First-principles data

According to DFT-PBEsol, intermetallic TiWCo5Pt in Pmm2 has a formation energy from the elements of -0.3 eV/atom.